Relaxed structures from a DFT study of the gas-phase protolysis In(CH3)3 + CH3CH(CH3)OH → In(CH3CH(CH3)O)(CH3)2 + CH4

They can include metastable forms and fragments. Learned potentials proposed many of the starting structures.

The reactants' complex (6 C, 17 H, 1 In and 1 O atoms, singlet), relaxed in ωB97X-D3(BJ):
25
pbc="F F F"
In -0.017 0.583 -1.558
C -1.99 0.357 -2.422
H -2.77 0.822 -1.795
H -2.039 0.845 -3.41
H -2.248 -0.704 -2.569
C 0.41 2.416 -0.483
H 1.274 2.314 0.193
H -0.457 2.75 0.111
H 0.647 3.225 -1.194
C 1.601 -0.684 -2.217
H 1.435 -1.715 -1.864
H 1.657 -0.717 -3.317
H 2.578 -0.345 -1.838
C -0.84 -1.13 2.764
H -0.755 -2.216 2.599
H -0.403 -0.89 3.746
H -1.909 -0.863 2.801
C -0.116 -0.367 1.665
H -0.215 0.72 1.835
C 1.355 -0.726 1.555
H 1.837 -0.165 0.741
H 1.472 -1.802 1.351
H 1.873 -0.485 2.495
O -0.712 -0.673 0.38
H -1.668 -0.55 0.433
